Ge(100)-(2×1):H with H–Ge–Ge–H dimers, surface Ge atom (bonded to 3 Ge, and to Mg of the adsorbate; 0.1 Å above the adsorbate-free surface's top heavy atom) beside the adsorbed product of the step Ge-H* + MgCp2 → Ge-Mg(C5H5)* + CpH, surface concentration Γ = 0.78 nm⁻² / PBEsol ΔSCF on r2SCAN+rVV10 geometries (remark: its lab check passed, but had no case like this; a 3p hole stands in for the 3d one; the product may have lower forms) / core-level Ge 3d5/2 binding energy (from the vacuum level of the adsorbate-free surface, calibrated to one measured line): 33.45 eV / core-level Ge 3d5/2 binding-energy shift (relative to the substrate's own line): -0.25 eV
Si0.5Ge0.5(100)-2×1 with 1 ML of Cl (one on every dimer atom), surface Ge atom (bonded to 2 Cl, Si and Ge; 2.1 Å below the adsorbate-free surface's top heavy atom) beside intact adsorbed O2, surface concentration Γ = 0.82 nm⁻² / r2SCAN ΔSCF on r2SCAN+rVV10 geometries (remark: one random arrangement of the alloy; a 3p hole stands in for the 3d one; at best metastable, as a reacted form is lower; a bond of the surface opens; less sure, as electrons probably drifted into a level that the hole pulls down) / core-level Ge 3d5/2 binding energy (from the vacuum level of the adsorbate-free surface, calibrated to one measured line): 36.52 eV / core-level Ge 3d5/2 binding-energy shift (relative to the substrate's own line): 1.54 eV / final-state (screening) part of the Ge 3d5/2 shift (relative to the substrate's own line): 0.04 eV